DFT-HSE06 gives the Pt_Al defect in aluminum nitride AlN (charge -2, spin 1/2, about C1 symmetry, nucleus: Al with 4 N at 1.82 to 1.90 Å, 3.02 Å from the atom with the most spin) (remark: the isotropic part lacks core polarization) an isotropic ²⁷Al hyperfine coupling a of 12.5 MHz and an axial ²⁷Al hyperfine coupling b (A∥ = a + 2b) of 1.48 MHz.
PBEsol on HSE06 geometries gives interstitial Ru in alpha-Al2O3 (R-3c) (charge +3, spin 1/2, about C1 symmetry, nucleus: Al with 6 O at 1.85 to 1.92 Å and 1 Ru at 2.26 Å, part of the defect, 2.26 Å from the atom with the most spin) (remark: the isotropic part lacks core polarization) an isotropic ²⁷Al hyperfine coupling a of -7.42 MHz and an axial ²⁷Al hyperfine coupling b (A∥ = a + 2b) of 0.85 MHz.